compound & system & functional & remark & energy of the pre-reaction complex relative to the gas-phase molecule and the bare glass [eV] \\
\hline
borosilicate glass with a 4:15 molar ratio of boron to silicon (model composition Si30B8O72) & reaction B-O + NH3 → B-NH2 + H-O of one molecule with one B-O bond, at one 1.36 Å bond picked as typical, with the attacked B bonded to 3 O, and the leaving O to 1 B and 1 Si at an angle of 125° to the bond & r2SCAN on r2SCAN+rVV10 geometries & not checked against measurements; the glass is a bond-switching model & -0.68 \\
hydrogenated amorphous silicon carbonitride (a-SiCN:H, 39 at.% H, Si36N22C28H54 cell) & reaction Si-H + HBr → Si-Br + H2 of one molecule with one Si-H bond, at one 1.5 Å bond picked for a low transition state, with the attacked Si bonded to 1 H, 2 N and 1 C, and the leaving H to 1 Si & rev-vdW-DF2 on r2SCAN+rVV10 geometries & not checked against measurements; the glass is a bond-switching model & -0.54 \\
a-La2Si2O7 & reaction Si-O + H2O → Si-OH + H-O of one molecule with one Si-O bond, at one 1.59 Å bond picked for a low transition state, with the attacked Si bonded to 4 O, and the leaving O to 1 Si and 2 La at angles of 105° and 141° to the bond & r2SCAN+rVV10 & not checked against measurements; a learned potential made the glass; other bonds change too; the search is unsure in glasses with a metal & -0.69 \\
amorphous Si2N2O & reaction Si-O + H2 → Si-H + H-O of one molecule with one Si-O bond, at one 1.6 Å bond picked as typical, with the attacked Si bonded to 3 O and 1 N, and the leaving O to 2 Si at an angle of 145° to the bond & rev-vdW-DF2 on r2SCAN+rVV10 geometries & not checked against measurements; a learned potential made the glass & -0.05 \\
carbon-doped oxide (SiCOH) with two CH3 for every three Si (amorphous Si27C18O45H54 model) & reaction Si-O + NH3 → Si-NH2 + H-O of one molecule with one Si-O bond, at one 1.64 Å bond picked for a low transition state, with the attacked Si bonded to 3 O and 1 C, and the leaving O to 2 Si at an angle of 130° to the bond & PBE0-D3(BJ) on r2SCAN+rVV10 geometries & not checked against measurements; the glass is a bond-switching model & -0.20 \\
carbon-doped oxide (SiCOH) with one CH3 for every three Si (amorphous Si30C10O55H30 model) & reaction Si-O + NH3 → Si-NH2 + H-O of one molecule with one Si-O bond, at one 1.61 Å bond picked as typical, with the attacked Si bonded to 4 O, and the leaving O to 2 Si at an angle of 132° to the bond & r2SCAN+rVV10 & not checked against measurements; the glass is a bond-switching model & -0.36 \\
amorphous SiO2 of ordinary density, built by bond switching & reaction Si-O + NH3 → Si-NH2 + H-O of one molecule with one Si-O bond, at one 1.61 Å bond picked as typical, with the attacked Si bonded to 4 O, and the leaving O to 2 Si at an angle of 146° to the bond & r2SCAN+rVV10 & not checked against measurements; the glass is a bond-switching model; other bonds change too & -0.11 \\
amorphous GeS2 & reaction Ge-S + HF → Ge-F + H-S of one molecule with one Ge-S bond, at one 2.26 Å bond picked as typical, with the attacked Ge bonded to 4 S, and the leaving S to 2 Ge at an angle of 82° to the bond & r2SCAN on r2SCAN+rVV10 geometries & not checked against measurements; a learned potential made the glass & 0.15 \\
BPSG (Si28B6P4O75 model, Si:B:P = 14:3:2) & reaction Si-O + NH3 → Si-NH2 + H-O of one molecule with one Si-O bond, at one 1.65 Å bond picked for a low product, with the attacked Si bonded to 4 O, and the leaving O to 1 P and 1 Si at an angle of 137° to the bond & rev-vdW-DF2 on r2SCAN+rVV10 geometries & not checked against measurements; the glass is a bond-switching model & -0.18 \\
a-Ta2O5 & reaction Ta-O + NH3 → Ta-NH2 + H-O of one molecule with one Ta-O bond, at one 2.07 Å bond picked as typical, with the attacked Ta bonded to 6 O, and the leaving O to 3 Ta at angles of 106° and 106° to the bond & r2SCAN+rVV10 & not checked against measurements; a learned potential made the glass; other bonds change too; the search is unsure in glasses with a metal & 0.37 \\
amorphous SiN:H network in which H makes up 20% of the atoms (Si44N62H26 cell) & reaction Si-N + H2O → Si-OH + H-N of one molecule with one Si-N bond, at one 1.74 Å bond picked for a low transition state, with the attacked Si bonded to 4 N, and the leaving N to 1 H and 2 Si at angles of 115° and 124° to the bond & PBE0-D3(BJ) on r2SCAN+rVV10 geometries & not checked against measurements; the glass is a bond-switching model & 0.05 \\
phosphosilicate glass (PSG) with P:Si = 1:8 (Si32P4O74 model) & reaction Si-O + HF → Si-F + H-O of one molecule with one Si-O bond, at one 1.62 Å bond picked for a low transition state, with the attacked Si bonded to 4 O, and the leaving O to 2 Si at an angle of 132° to the bond & r2SCAN+rVV10 & not checked against measurements; the glass is a bond-switching model & -0.64 \\
a-Hf2Si2O5N2 & reaction Hf-N + H2O → Hf-OH + H-N of one molecule with one Hf-N bond, at one 2.01 Å bond picked for a low transition state, with the attacked Hf bonded to 3 O and 2 N, and the leaving N to 4 Hf at angles of 96°, 103° and 151° to the bond & r2SCAN on r2SCAN+rVV10 geometries & not checked against measurements; a learned potential made the glass; other bonds change too; the search is unsure in glasses with a metal & -0.59 \\
a-Si:H with C_H = 10 at.% (simulation cell: H12Si108) & reaction Si-Si + H2 → Si-H + H-Si of one molecule with one Si-Si bond, at one 2.33 Å bond picked as typical, with the attacked Si bonded to 4 Si, and the leaving Si to 4 Si at angles of 89°, 111° and 134° to the bond & PBE0-D3(BJ) on r2SCAN+rVV10 geometries & not checked against measurements; a learned potential made the glass; some cells of the glass have a lower form & -0.16 \\
non-crystalline SiOₓ of composition x = 1.5 (Si44O66 cell) & reaction Si-Si + NH3 → Si-NH2 + H-Si of one molecule with one Si-Si bond, at one 2.36 Å bond picked for a low product, with the attacked Si bonded to 2 O and 2 Si, and the leaving Si to 2 O and 2 Si at angles of 97°, 115° and 117° to the bond & rev-vdW-DF2 on r2SCAN+rVV10 geometries & not checked against measurements; the glass is a bond-switching model & -0.67 \\
a-MgSiO3 & reaction Si-O + HF → Si-F + H-O of one molecule with one Si-O bond, at one 1.62 Å bond picked as typical, with the attacked Si bonded to 4 O, and the leaving O to 1 Si and 2 Mg at angles of 98° and 130° to the bond & rev-vdW-DF2 on r2SCAN+rVV10 geometries & not checked against measurements; a learned potential made the glass; other bonds change too; the search is unsure in glasses with a metal & -1.03 \\
H-containing amorphous SiOCN (11 at.% H, simulated as Si40O40N18C10H14) & reaction Si-O + NH3 → Si-NH2 + H-O of one molecule with one Si-O bond, at one 1.68 Å bond picked for a low transition state, with the attacked Si bonded to 2 O, 1 N and 1 C, and the leaving O to 2 Si at an angle of 153° to the bond & r2SCAN+rVV10 & not checked against measurements; the glass is a bond-switching model; other bonds change too & -0.39 \\
hydrogenated amorphous silicon carbide (a-SiC:H, 42 at.% H, Si40C44H60 cell) & reaction Si-Si + H2 → Si-H + H-Si of one molecule with one Si-Si bond, at one 2.4 Å bond picked as typical, with the attacked Si bonded to 3 C and 1 Si, and the leaving Si to 1 H, 1 C and 2 Si at angles of 106°, 107° and 115° to the bond & r2SCAN on r2SCAN+rVV10 geometries & not checked against measurements; the glass is a bond-switching model & 0.00 \\
H-containing amorphous SiBCN (8 at.% H, simulated as Si28B24N54C8H10) & reaction Si-N + H2O → Si-OH + H-N of one molecule with one Si-N bond, at one 1.71 Å bond picked as typical, with the attacked Si bonded to 3 N and 1 C, and the leaving N to 1 H and 2 Si at angles of 114° and 128° to the bond & r2SCAN+rVV10 & not checked against measurements; the glass is a bond-switching model; this glass's gap and easiest reactions may be those of defects & -0.69 \\
a-Al2O3 & reaction Al-O + NH3 → Al-NH2 + H-O of one molecule with one Al-O bond, at one 1.88 Å bond picked for a low transition state, with the attacked Al bonded to 5 O, and the leaving O to 3 Al at angles of 94° and 131° to the bond & r2SCAN on r2SCAN+rVV10 geometries & not checked against measurements; a learned potential made the glass; other bonds change too; the search is unsure in glasses with a metal & -0.53 \\
hydrogenated amorphous carbon (a-C:H) with 36% H (modelled as C96H54) & reaction C=C + HF → C(F)-CH of one molecule with one C=C bond, at one 1.34 Å bond picked for a low transition state, with the attacked C bonded to 3 C, and the double bond's other C to 1 H and 2 C at angles of 116° and 128° to the bond & rev-vdW-DF2 on r2SCAN+rVV10 geometries & not checked against measurements; the glass is a bond-switching model & -0.32 \\
organosilica glass (SiCOH) with equimolar CH3 and Si (model composition Si22C22O33H66) & reaction Si-O + H2 → Si-H + H-O of one molecule with one Si-O bond, at one 1.63 Å bond picked for a low transition state, with the attacked Si bonded to 3 O and 1 C, and the leaving O to 2 Si at an angle of 132° to the bond & r2SCAN on r2SCAN+rVV10 geometries & not checked against measurements; the glass is a bond-switching model & -0.03 \\
a-SrTiO3 & reaction Sr-O + H2O → Sr-OH + H-O of one molecule with one Sr-O bond, at one 2.65 Å bond picked as typical, with the attacked Sr bonded to 7 O, and the leaving O to 1 Ti and 3 Sr at angles of 101°, 116° and 125° to the bond & r2SCAN+rVV10 & not checked against measurements; a learned potential made the glass; other bonds change too; the search is unsure in glasses with a metal & 0.05 \\
a-ZrO2 & reaction Zr-O + HCl → Zr-Cl + H-O of one molecule with one Zr-O bond, at one 2 Å bond picked for a low transition state, with the attacked Zr bonded to 6 O, and the leaving O to 2 Zr at an angle of 146° to the bond & r2SCAN on r2SCAN+rVV10 geometries & not checked against measurements; a learned potential made the glass; other bonds change too; the search is unsure in glasses with a metal & 1.23 \\